Computed values

Formula  Case  Functional  Remark  Result
freestanding HfO2 membrane with (111) faces and 5 cation layers, derived from the polar oIII polymorph (Pca2_1)  polar c axis, F⁻ adsorption on the positive face and F-for-O substitution on the negative face, 1 of each per 45 Å² surface cell  r2SCAN+rVV10  not checked against measurements  effective coordination number in cation layer 1 (counted from the polarization's positive face) 5.9; effective coordination number in cation layer 2 (counted from the polarization's positive face) 6.8; effective coordination number in cation layer 3 (counted from the polarization's positive face) 6.8; effective coordination number in cation layer 4 (counted from the polarization's positive face) 6.8; effective coordination number in cation layer 5 (counted from the polarization's positive face) 5.9
freestanding (100)-oriented monoclinic ZrO2 (P21/c) thin film with a thickness of 6 cation layers  oxygen replaced with nitrogen on both faces, 1 × (3 out, 2 in) per face per 28 Å² cell  r2SCAN+rVV10  not checked against measurements  effective coordination number in cation layer 1 (counted from the surface, mean of both faces) 4.6; effective coordination number in cation layer 2 (counted from the surface, mean of both faces) 6.6; effective coordination number in cation layer 3 (counted from the surface, mean of both faces) 6.7
free-standing (112) slab of tetragonal (P42/nmc) Hf0.5Zr0.5O2 with 10 cation layers  3.6 x 3.6 x 5.2 Å reference cell for hkl, interleaved Hf and Zr planes, uncovered surfaces  r2SCAN+rVV10  not checked against measurements; it may have no barrier to the lower form; only metastable  effective coordination number in cation layer 1 (counted from the surface, mean of both faces) 5.2; effective coordination number in cation layer 2 (counted from the surface, mean of both faces) 5.9; effective coordination number in cation layer 3 (counted from the surface, mean of both faces) 6.6; effective coordination number in cation layer 4 (counted from the surface, mean of both faces) 6.4; effective coordination number in cation layer 5 (counted from the surface, mean of both faces) 6.6